Calculated properties

MACE-MPA-0 (machine-learned potential) run on trigonal Al1 Si2 Sr1 in P-3m1 finished: B_0 = 58 GPa
r²SCAN+D3(BJ) run on La6ZnBi2 in P-62m, (10-10) surface, 22.4 Å film finished: surface formation energy = 0.97 J/m^2
MACE-MPA-0 (machine-learned potential) run on orthorhombic LaNbO4 (lanthanum niobate) in Cmc2_1, (010) face, film thickness 14.6 Å finished: surface formation energy = 0.70 J/m^2
DFT (LDA) run on tetragonal Co1 Pd1 Ti1 Zr1 in P4mm (remark: doubtful: it includes the strain energy of another functional's geometry) finished: E_f = -0.52 eV per atom